Br1 Cd1 I1, 2D sheet, biaxial in-plane strain ε = +0.8% by GGA-PBE (remark: doubtful) -> valence band maximum below the vacuum level 6.69 eV
GeSc2SeTe3, sheet by GGA-PBEsol (remark: doubtful) -> valence band maximum below the vacuum level 4.79 eV
WS2, sheet, -1% biaxial strain in its plane by revPBE -> valence band maximum below the vacuum level 5.58 eV
Pt1 S1 Se1, 2D sheet, biaxial in-plane strain ε = -2% by PW91 (remark: doubtful) -> valence band maximum below the vacuum level 6.32 eV
MoS2, sheet, +1.6% uniaxial strain in its plane, at right angles to a shortest lattice vector, other dimensions held by GGA-PBE -> valence band maximum below the vacuum level 5.90 eV
Bi2 Ge1 Te4, 2D sheet by PW91 (remark: doubtful) -> valence band maximum below the vacuum level 4.66 eV
SnBrI, sheet, on the lattice of PbBrI by r²SCAN (remark: doubtful) -> valence band maximum below the vacuum level 6.22 eV
Ga1 S1, 2D sheet by HSE06@PBE -> valence band maximum below the vacuum level 6.80 eV
Bi1 S3 Sc1, 2D sheet by GGA-PBEsol -> valence band maximum below the vacuum level 6.52 eV
As1 Sb1 Se1 Te2, 2D sheet by r²SCAN (remark: doubtful) -> valence band maximum below the vacuum level 5.65 eV
S1 Se1 Zr1, 2D sheet, biaxial in-plane strain ε = +1% by GGA-PBEsol (remark: doubtful) -> valence band maximum below the vacuum level 5.90 eV
S7 Se1 Sn3 Ti1, 2D sheet by r2SCAN+SOC -> valence band maximum below the vacuum level 6.75 eV
Ge1 S1 Se1, 2D sheet by MS2 (remark: doubtful) -> valence band maximum below the vacuum level 5.88 eV
Bi2 O1 Te2, 2D sheet by HSE06@PBE -> valence band maximum below the vacuum level 5.44 eV
Sb2Te3, sheet by HSE -> valence band maximum below the vacuum level 5.34 eV
Ca1 Cl4 Zn1, 2D sheet, at the lattice parameters of CaCdCl4 by HSE06@PBE -> valence band maximum below the vacuum level 8.80 eV
Bi1 Ge2 S5 Sb1, 2D sheet, at the lattice parameters of InGe2SbS5 by r²SCAN (remark: doubtful) -> valence band maximum below the vacuum level 5.47 eV
MoO3, sheet, -1.5% biaxial strain in its plane by GGA-PBEsol -> valence band maximum below the vacuum level 8.38 eV
Ge5 P6 Si1, 2D sheet by GGA-PBE -> valence band maximum below the vacuum level 5.63 eV
Ge1 S4 Sb2, 2D sheet by revTPSS (remark: doubtful) -> valence band maximum below the vacuum level 5.00 eV
Pt1 Se2, 2D sheet by WC -> valence band maximum below the vacuum level 5.78 eV
Ge1 S1, 2D sheet, uniaxial strain εxx = -1.5%, x ∥ shortest lattice vector by revPBE+SOC -> valence band maximum below the vacuum level 5.06 eV
Br4 Co1 Ni1, 2D sheet, biaxial in-plane strain ε = +2.25% by GGA-PBE -> valence band maximum below the vacuum level 6.18 eV
In1 Se1, 2D sheet by TPSS -> valence band maximum below the vacuum level 6.03 eV